{"formula": "w-GaN with a 180° domain wall on (112̄0)", "case": "armchair inversion domain boundary, -4% biaxial strain perpendicular to the c axis", "xc": "r²SCAN+rVV10", "remark": "this method missed its lab check", "domain-wall expansion (wall-normal) [pm]": 5}